Simulation summary

In4Al2B2Sb3As5 (#5) / SCAN (remark: doubtful: it includes the strain energy of another functional's geometry) / formation energy -0.1 eV/atom
CaAuAs (P63/mmc) / DFT-PBEsol / formation energy -0.9 eV/atom
Co11Pd3 (#156), -1.2% equibiaxial strain in (0001) / MACE-MPA-0 (machine-learned potential) / energy relative to the unstrained cell 4.729 meV/atom / mean in-plane stress, positive in tension -5.407 GPa
LiOsGe2O6 (Fm-3m) / DFT-r2SCAN / volume 11 Å³/atom